First-principles data

NH2/NH-terminated β-Si3N4(10-10) (4.5 NH2 nm⁻², 4.5 NH nm⁻²), band of the antisymmetric N-H stretch of hydrogen-bonded NH2 bonded to Si (one mode per cell) at the reacting site after the step N-H* + HfCl4 → N-HfCl3* + HCl, 1.3 nm² cell by rev-vdW-DF2 (remark: not checked against measurements; the product may have lower forms) -> absolute IR intensity A per cell (E-field perpendicular to the surface) 0.6 km/mol
α-cristobalite SiO2(101) with 4.9 single silanols per nm², band of the Si-O stretch of OH bonded to Si (mixed with the bend of OH bonded to Si; motion of the slab's own bonds; 5 modes per cell) at the reacting site before the step O-H* + Hf(NEt2)4 → O-Hf(NEt2)3* + HNEt2, 1.6 nm² cell by GGA-PBEsol (remark: not checked against measurements; rough, from few k-points) -> absolute IR intensity A per cell (E ∥ surface, both directions summed) 610 km/mol